Simulation summary

a 5-layer stack of WS2 in AbA CaC AbA BcB CbC stacking (sites lettered from the bottom, anions in capitals) was studied in r2SCAN+rVV10 (remark: not checked against measurements), where its interlayer binding energy (per interface) equals 22.42 meV/Å², its electrostatic potential step (vacuum above minus below) equals -56.2 mV and its out-of-plane 2D polarization (positive upward) equals -0.498 pC/m.
Within optB86b-vdW, a bilayer of WSSe (S-W-Se from the bottom) on MoSSe (Se-Mo-S from the bottom) sliding from AbA BcB to AbA CaC stacking (sites lettered from the bottom, anions in capitals, strained to a common lattice) (remark: not checked against measurements; sensitive to the choice of valence shells) is found to have an interlayer binding energy (in AbA CaC stacking) of 25.13 meV/Å², a sliding barrier (out of AbA CaC stacking) of 16.99 meV per unit cell, a sliding barrier per area (out of AbA CaC stacking) of 1.882 meV/Å², a sliding barrier (out of AbA BcB stacking) of 15.81 meV per unit cell and a peak interlayer shear stress (out of AbA CaC stacking) of 507 MPa.
a 5-layer stack of WSe2 in AbA BcB AbA BaB CbC stacking (site letters run upward through the stack, cations lowercase and anions uppercase) was studied in LDA (remark: not checked against measurements; the LDA lacks long-range dispersion), where its interlayer binding energy (per interface) equals 12.69 meV/Å².
Within rev-vdW-DF2, a bilayer of α-In2Se3-type Ga2Se3 (fourfold side up) on α-In2Se3-type Ga2Se3 (fourfold side down) sliding from AbBcA BaCcB to AbBcA CbAaC stacking (site letters run upward through the stack, cations lowercase and anions uppercase) (remark: not checked against measurements; sensitive to the choice of valence shells) is found to have an interlayer binding energy of 17.54 meV/Å² and a peak interlayer shear stress of 333 MPa.
a stack of α-In2Se3-type In2S3 (fourfold side down), α-In2Se3-type In2S3 (fourfold side down) and α-In2Se3-type In2S3 (fourfold side up) (bottom to top) in AbBcA BcCaB CbAaC stacking (site letters run upward through the stack, cations lowercase and anions uppercase) was studied in optB86b-vdW (remark: not checked against measurements; rough, as the gap is nearly or fully closed), where its interlayer binding energy (per interface) equals 19.86 meV/Å², its electrostatic potential step (vacuum above minus below) equals -1033.0 mV and its out-of-plane 2D polarization (positive upward) equals -9.146 pC/m.
Within r2SCAN+rVV10, a 3-layer stack of BN in Ab Ca Ab stacking (site letters run upward through the stack, cations lowercase and anions uppercase) (remark: not checked against measurements) is found to have an interlayer binding energy (per interface) of 20.77 meV/Å².
parallel bilayer MoS2 on the sliding pathway with initial state AbA BcB and final state AbA CaC (biaxial strain of -4%, stacking sequence read from the bottom up, capital letters denote anions) was studied in optB86b-vdW (remark: not checked against measurements; sensitive to the choice of valence shells), where its interlayer binding energy equals 25.62 meV/Å², its sliding barrier equals 12.79 meV per unit cell, its sliding barrier per area equals 1.603 meV/Å² and its peak interlayer shear stress equals 463 MPa.
a 4-layer MoSe2 slab with the stacking sequence AbA BcB CbC BaB (site letters run upward through the stack, cations lowercase and anions uppercase) was studied in r2SCAN+rVV10 (remark: not checked against measurements), where its interlayer binding energy (per interface) equals 21.84 meV/Å², its electrostatic potential step (vacuum above minus below) equals -97.6 mV and its out-of-plane 2D polarization (positive upward) equals -0.864 pC/m.
Within optB86b-vdW, a bilayer of α-In2Se3 (fourfold side down) on α-In2Se3 (fourfold side up) sliding from AcBbA BcCaB to AcBbA CaAbC stacking (at -2% biaxial strain, sites lettered from the bottom, anions in capitals) (remark: not checked against measurements; a layer's own planes slip at some shifts, so it may keep its form only by symmetry; sensitive to the choice of valence shells) is found to have an interlayer binding energy of 18.92 meV/Å² and a peak interlayer shear stress of 293 MPa.
a 3-layer stack of MoSi2N4 in AbBcBbA BcCaCcB CaAbAaC stacking (site letters run upward through the stack, cations lowercase and anions uppercase) was studied in LDA (remark: not checked against measurements; the LDA lacks long-range dispersion), where its interlayer binding energy (per interface) equals 9.09 meV/Å².